DFT results

At the LC-ωPBE-D3(BJ)/SMD//B3LYP-D4 level, Hf-O bond breaking by aqueous HF/H3O⁺ etchant in the Hf(OSiH3)2(OH)-OSiH3 cluster model of Hf silicate (3 further explicit waters, etchant at 1 mol/L, its parts already together, an alternative to the lowest path found, a path on which the metal first binds the new group) (remark: this method missed its lab check; the metal has fewer neighbors than in many solids, so may react far more easily than its film; the metal may hold too few waters; ωB97M-V's barriers on metals are below measured ones; forms with a further bridge, which can be much lower, were left out) shows a Δ‡G at 25 °C (greatest increase from the reactants or any preceding local minimum) of 37.1 kJ/mol.
At the ωB97X-D3(BJ) level, the transition state of the gas-phase silylation WOCl4 + Si2Cl6 → WO(SiCl3)Cl3 + SiCl4 (singlet path) shows an imaginary frequency magnitude of 164 cm^-1, a bond length d_W–Cl of the additional bond between the two reacting species of 2.73 Å, a bond order (Mayer) of the additional W···Cl bonding interaction between the reactants of 0.37 and a sum of Hirshfeld atomic charges Σq over the fragment from reactant 1 of 0.23 e.
At the rev-vdW-DF2 level, the band of the bend of OH bonded to Hf and Ru (mixed with the antisymmetric Ru-C stretch of CH bonded to two C and Ru; the lower in wavenumber of 2 such; one mode per cell) at the reacting site after the step O-H* + Ru(EtCp)(dmpd) → O-Ru(EtCp)* + Hdmpd (dmpd = 2,4-dimethylpentadienyl) on hydroxylated m-HfO2(-111) with 2.3 terminal and 2.3 bridging OH groups per nm² (1.3 nm² cell) (remark: such values missed their lab check in r2SCAN+rVV10; the product may have lower forms) shows a band position (harmonic approximation) of 380 cm^-1.
According to ωB97M-V//r²SCAN+rVV10, the ligand transfer F* + SiCl2(CH3)2 → Cl* + SiFCl(CH3)2, which hands Cl to the added Ga atom (originally bonded to 6 F) on GaF3(01-12) plus one GaF3 unit (2.01 nm² cell) (remark: not checked against measurements; includes a rearrangement after desorption; the product has a lower form) has a desorption energy of the product molecule of -0.07 eV.
At the optB88-vdW on rev-vdW-DF2 geometries level, an ordered monolayer of the phosphonic acid C18H39O3P (R-PO(OH)2 → RPO3H* + H*, R = octadecyl, H* on a surface anion) on bare rutile TiO2(110) (remark: this kind of calculation missed its lab check; sensitive to the slab's thickness; at one density or more, not every molecule is bonded to the surface; at one density or more, protons moved, so the layer isn't quite the equation's product) shows a most stable coverage by energy per molecule (among 2.61, 3.49 and 5.23) of 2.61 molecules/nm².
At the rev-vdW-DF2 level, SiCl3I* → SiCl3* + I* on Si/Ti-terminated Ti5Si3(0001) (remark: the program warned about an electronic state; it probably has a faster way to split) shows a Si–I distance in the transition state, breaking bond of 3.48 Å, a ν_imag of the transition state (magnitude, slab frozen) of 44 cm^-1, a Q_ads^TS (Bader, net) of -1.32 e and a ΔE_ZPE‡ for the forward reaction of -0.01 eV.
At the r²SCAN ΔSCF on HSE06 geometries level, an O atom (bonded to 1 Si at 1.59 Å and 1 Zr at 1.98 Å with an angle of 170°; 2.4 Å from the defect's centre; 0.1 Å into the amorphous SiO2 from the SiO2/Hf0.5Zr0.5O2 interface nearest the channel's lower face) at interstitial H (charge -1; 1.6 Å into the amorphous Hf0.5Zr0.5O2 from the SiO2/Hf0.5Zr0.5O2 interface nearest the channel's lower face) in a stack of Hf0.5Zr0.5O2/SiO2 (IL)/Si(001) (remark: atoms' shifts narrowly missed their lab check; one small model of the interface; includes a wider rearrangement of the stack) shows a XPS binding-energy shift of O 1s from the same atom's defect-free value of -0.31 eV.
At the PBEsol ΔSCF on HSE06 geometries level, a Si atom (bonded to 3 O at 1.59 to 1.63 Å and 1 Si at 2.39 Å; 1.1 Å from the defect's centre; 4.2 Å into the amorphous SiO2 from the interface) at an O vacancy (charge 0; 3.1 Å into the amorphous SiO2 from the interface) in a stack of SiO2 film on (11-20)-oriented 4H-SiC (remark: atoms' shifts narrowly missed their lab check; one small model of the interface; the frozen core made Si's shifts 12% too large in test molecules; includes this model's interface dipole) shows a Si 2p binding energy shift with respect to the average in the interior of defect-free 4H-SiC of 1.69 eV, an initial-state component of the Si 2p binding-energy shift, referenced to the average peak position inside pristine 4H-SiC of 0.61 eV and a screening term in ΔEB(Si 2p), with the mean line inside the defect-free 4H-SiC taken as zero of 1.08 eV.
At the LAK on r²SCAN geometries level, a Zn atom (bonded to 5 O; 3.37 Å from the defect) at an O vacancy holding two H (charge +2; as one H on metal and a hydroxyl; the missing O was bonded to 4 In; nearest metals In at 2.1 Å, In at 2.3 Å, In at 2.5 Å, In at 2.6 Å and Ga at 3.3 Å) in amorphous 4:1:1 indium-gallium-zinc oxide (remark: such values missed their lab check; a learned potential made the glass) shows an electric quadrupole interaction constant C_Q(⁶⁷Zn) of -14.1 MHz.
At the r²SCAN+rVV10 level, the reaction O-H* + Nb(NtBu)(NEt2)3 → O-Nb(NtBu)(NEt2)2* + HNEt2 (first ligand exchange) on (101)-oriented alpha-cristobalite SiO2 with a silanol number of 4.9 OH/nm2 (all single silanols) (1.63 nm² cell) (remark: this method missed its lab check on barriers; no saddle was found; the barrier from the intact adsorbed state is unknown) shows a barrier height relative to the starting point of the path of 0.00 eV and an overall activation energy (maximum energy increase from any state to any later state, including desorption) of 0.45 eV.
At the ωB97M-V/SMD//B3LYP-D4 with no outer waters level, aqueous [SbF4(OH)]²⁻ (distorted square pyramidal, singlet) shows a minimum antimony–fluorine Wiberg bond index of 0.36, a Sb–F Wiberg bond index (highest value) of 0.38 and a Wiberg index for the antimony–hydroxide bond of 0.64.
According to harmonic transition-state theory on rev-vdW-DF2, the decomposition of TiCl4* into TiCl3* and Cl* over Si-terminated C54 TiSi2(111) with CH3 preadsorbed at 8.8 × 10¹⁴ cm⁻² (1.36 nm² cell) (remark: this method missed its lab check on clean surfaces' barriers; the surface itself rearranges; may include a further rebuilding of the surface; may be too fast, as any rise to the separated fragments isn't counted) has a log10 of the reactive sticking coefficient at 300 °C, neglecting site blocking by the layer of -13.6.
At the PBEsol (partly with r²SCAN force constants) + T-matrix and Boltzmann transport level, the Ca(C) defect in 4H-SiC (4H polytype, hexagonal (h) C site, charge +2, Ca relaxed off the site, no free-carrier scattering, 1e20 defects/cm³, averaged over directions) (remark: the same calculation in r2SCAN missed its lab check on dopants that give free carriers; the defect's scattering is probably a little low; may not be converged in the phonon mesh; rough, as its electronic state depends on the k-points) shows a loss of lattice thermal conductivity (LTC) at 300 K of 68 % and an increase in thermal resistivity at 300 K of 5.1 m K/kW.
At the PBEsol on HSE06 geometries level, the O(i)-Ge(Al) associate in sapphire (Al2O3) (charge 0, spin 1/2, about C1 symmetry, nucleus: Al with 6 O at 1.82 to 2.13 Å, 1.85 Å from the atom with the most spin) (remark: this charge is never the stable one) shows a quadrupole coupling constant CQ(²⁷Al) of -8.87 MHz and a local spin population from Voronoi analysis of -0.004 electrons.
According to RPBE on rescaled r²SCAN geometries, interstitial phosphorus diffusion in IrO2 (P42/mnm) (remark: not checked against measurements; reaching this path from the most stable site may cost more) has a classical migration barrier in the [001] direction (no zero-point correction) of 2.06 eV and an activation energy for migration parallel to [001] including r2SCAN zero-point energy of 1.97 eV.
At the r2SCAN level, cleavage on the (001) plane of Ti2N (P42/mnm) (anti-rutile-type structure) (remark: this method missed its lab check; r2SCAN probably overstates the clean faces' magnetism; leaves out plastic flow and lattice trapping) shows an ideally brittle (Griffith) mode I toughness, minimised over crack front orientation of 1.52 MPa m^0.5 and a maximum Griffith mode-I fracture toughness over crack-front directions of 1.54 MPa m^0.5.
According to ωB97X-D3(BJ), the gas-phase ligand exchange CpRu(CO)2Et + BCl3 → CpRu(CO)2Cl + BCl2CH2CH3 has a new Ru–Cl bond length in the first product of 2.37 Å, a MBO of the newly formed Ru–Cl bond in product 1 of 0.89, a Hirshfeld charge of Ru in the first product of 0.33 e, a length of the newly formed B–C bond in the second product of 1.56 Å, a BO_Mayer(B–C) of the new bond in product 2 of 1.15 and a charge on the boron centre in the second product by Hirshfeld partitioning of 0.18 e.
At the HSE06 level, the Zn(Ga)-Ca(Ga) associate in GaN (charge -1, spin 1/2, about Cs symmetry, nucleus: N with 4 Ga at 1.93 to 1.96 Å, 2.9 Å from the atom with the most spin, mean of 2 alike) shows an atomic p spin population ρp (PAW sphere) of 0.030 electrons.
At the HISS level, a Ge vacancy near the interface of SiO2 on Ge(001) (2.0 Å into the Ge from interface 1, at a site bonded to 4 Ge) (remark: one site in one model; one charge is only metastable; not converged with the cell's size; the same calculation in HSE06 missed its lab check) shows an E(-2/-3) − EV, with EV of Ge of 1.24 eV and an E(-3/-4) − EV, with EV of Ge of 1.55 eV.
According to r2SCAN, polar orthorhombic ZrO2 (Pca2₁) with N on 3.12% of anion sites, charge-compensated by vacancies on 1.56% of O sites ((001) film at 0% biaxial strain, Zr32O61N2 cell, uniform polarization reversal with oxygen crossing the cation planes, through Pbcm) (remark: not checked against measurements) has an activation barrier for ferroelectric switching of 160.1 meV per formula unit, an energy difference between the reversed and initial states at fixed dopant positions of 18.3 meV per formula unit and a Ps = ΔP/2 along the c axis of 67.5 μC/cm².
At the r²SCAN+rVV10 level, the reaction H2O(g) → OH* + H* (dissociative adsorption; OH goes to the In atom and H to the P atom) at two bonded surface atoms (bare In and bare P) on bare InP(111)A-(2×2) (1.80 nm² cell) shows a Bader charge of reacting In (TS) of 1.10 e, a Bader charge of reacting P (TS) of -0.69 e, a Bader charge of reacting O (TS) of -1.17 e and a Bader charge of reacting H (TS) of 0.14 e.
At the HSE06 level, the Se(N) defect in beta-Si3N4 (charge +2, spin 1/2, on the N site with 3 Si at a mean 1.73 Å, about C3h symmetry, nucleus: Si with 3 N at 1.68 to 1.69 Å and 1 Se at 2.25 Å, 2.25 Å from the atom with the most spin, mean of 3 alike) shows a local spin population from Voronoi analysis of 0.001 electrons, an atomic s spin population ρs (PAW sphere) of -0.001 electrons, an atomic p spin population ρp (PAW sphere) of -0.004 electrons and a d-projected spin magnetization within the atom's PAW sphere of 0.001 electrons.
According to r2SCAN, Mg at the Cu(111)/Ta-terminated rock-salt TaN(111) coincidence interface (one solute atom per 0.72 nm², matched at 13:9 surface cells, rotated by 13.9°, TaN strained by -2.3% and -2.3%) (remark: not checked against measurements; an idealized interface, with no sites tried inside the TaN; the partner has distorted) has a segregation energy at the preferred site with respect to the substitutional position in bulk Cu (negative = exothermic) of -0.13 eV.
At the ωB97X-D3(BJ) level, an intermediate of the gas-phase abstraction Ta(CH3)3Cl2 + SiCl3 → Ta(CH3)3Cl + SiCl4 (doublet, with both the old and the new bonds, off the path) shows an entropy relative to the separated reactants at 298 K and 1 bar of -179.8 J/(mol K), a bond length d_Ta–Si of the additional bond between the two reacting species of 2.69 Å, a bond order (Mayer) of the additional Ta···Si bonding interaction between the reactants of 0.55, a bond length d_Ta–Cl of the additional bond between the two reacting species of 3.15 Å, a bond order (Mayer) of the additional Ta···Cl bonding interaction between the reactants of 0.17 and a sum of Hirshfeld atomic charges Σq over the fragment from reactant 1 of 0.00 e.
According to rev-vdW-DF2, the elementary step CH3C(O)CHC(CH2)O* + O* → CH2C(O)CHC(CH2)O* + OH* on Rh(100) (remark: this method missed its lab check; a lower path, on which other bonds change too, may exist) has an activation energy relative to the separately adsorbed reactants of 0.89 eV.
At the RPBE level, a near-interface Ge dangling bond with three O back-bonds at GeO2/Ge(001) (3.7 Å into the amorphous GeO2 from interface 2, total charge 0, reaction: Ge-H + NH3 → Ge-NH2 + H2) (remark: one path at one site in one model; the bonds that change differ from those named; more than one step, with one saddle converged; the products have a lower arrangement; not checked against measurements) shows an Ea,rev of 1.11 eV.
At the r2SCAN level, an O atom (bonded to 3 Ga; 2.23 Å from the defect) at an O vacancy (charge +2; the missing O was bonded to 3 Ga; nearest metals Ga at 2.2 Å, Ga at 2.5 Å, Ga at 2.5 Å, Ga at 3.0 Å and Ga at 3.6 Å) in a-Ga2O3 (remark: not checked against measurements; a learned potential made the glass; without the cell's charged background, about 0.2 eV higher per unit of positive charge; with the core hole its sign may differ) shows an initial-state O 1s core-level binding energy shift relative to the O average in the defect-free film of 0.81 eV and a defect-induced initial-state shift in the O 1s binding energy of the same atom of 0.68 eV.
According to RPBE ΔSCF on r²SCAN+rVV10 geometries, a Cl atom (bonded to 3 Ni of the surface) of reacted MoO2Cl2 (split into ClMoO2 (on Ni) and Cl (on Ni)) on clean Ni(111) (coverage 1.20 per nm²) (remark: not checked against measurements; other products may be lower) has a Cl 2p3/2 binding energy shift relative to Cl bonded to Mo in gas-phase MoO2Cl2 (work function of the adsorbate-free surface added) of -2.92 eV.
At the LC-ωPBE-D3(BJ)/SMD//B3LYP-D4 level, Al–As oxidation by H2O2(aq) in AlAs modeled as the Al(OH)2(H2O)-AsH2 cluster (3 further explicit waters, etchant at 1 mol/L, multistep oxidation) (remark: this method missed its lab check; the metal has fewer neighbors than in many solids, so may react far more easily than its film; the metal may hold too few waters; ωB97M-V's barriers on metals are below measured ones) shows a Δ‡G at 25 °C (greatest increase from the reactants or any preceding local minimum) of 75.3 kJ/mol and a log10(k_Eyring/s⁻¹) per bond at 25 °C with 1 mol/L etchant of -0.4.
At the r2SCAN level, the O(i) defect in bixbyite In2O3 (charge -2, C3 symmetry, local vibrational mode: the highest of 3, 2-fold degenerate) shows a squared mass-weighted eigenvector weight on an O at 2.61 Å from the defect's O, largest of the 3 O atoms at that distance of 0.03, a kinetic-energy fraction of the mode on an O neighbour 2.61 Å from the defect's O (2nd largest among 3 such O atoms) of 0.03 and a squared mass-weighted eigenvector weight on an O at 2.61 Å from the defect's O, 3rd largest of the 3 O atoms at that distance of 0.03.
At the rev-vdW-DF2 on r²SCAN+rVV10 geometries level, one triplet O2 molecule in As2Se3 (amorphous) (remark: not checked against measurements; a learned potential made the glass; the search can miss sites where the gas takes an electron or reacts; in some cells a lower path may be missing, or the top is approximate, as no saddle converged, or what the saddle joins is unconfirmed, or the barrier is only a lower bound for its path, or one of the path's saddles is unconfirmed, so the barrier may be too low) shows a median of ETS − E_gas for permeation over 5 cells (TS: highest point of the easiest path through the glass, gas: free-gas reference state) of 0.50 eV and a median migration energy Em of 5 model cells (deepest site to the peak of the lowest-barrier path across the glass) of 0.67 eV.
At the harmonic transition-state theory on RPBE//rev-vdW-DF2 level, the reaction CO* → C* + O* on Si-terminated NbSi2(10-12) precovered with 11.7 O per nm² (1.53 nm² cell) (remark: the surface itself rearranges; the layer rearranges into a higher form than its reference, and a lower one may exist; the layer has a lower arrangement that the search missed; may include a further rebuilding of the surface) shows a log10 of the rate constant of the forward reaction in s⁻¹ at 200 °C of 4.3, a log10 of the rate constant of the forward reaction in s⁻¹ at 300 °C of 5.6 and a log10 of the rate constant of the forward reaction in s⁻¹ at 400 °C of 6.5.